| Compound | System | Theory | Remark | Energy barrier for the molecule to penetrate the adlayer, relative to the gas phase [eV] |
|---|---|---|---|---|
| Al(N(CH3)2)3 adsorbed on Al/Sc-terminated Al3Sc(111) precovered with 5.4 I per nm² | 2.03 nm² cell | rev-vdW-DF2 | a rough estimate, and no saddle | 0.28 |